Calculated properties

ZnHg4S2Se3 [No. 44]; PBEsol; formation energy: -0.27 eV per atom